Calculated properties

r2SCAN meta-GGA run on AlN, B(Al)-Ca(Al) pair, charge -1, Cs symmetry finished: bond length B-N (the shortest at the defect) = 1.450 Å, net spin moment = 0 μB